First-principles data

HSE06 gives NaKTeBr6 (P312, #149) (+1% uniaxial strain along [11-20]) a theoretical minimum direct band gap of 3.310 eV.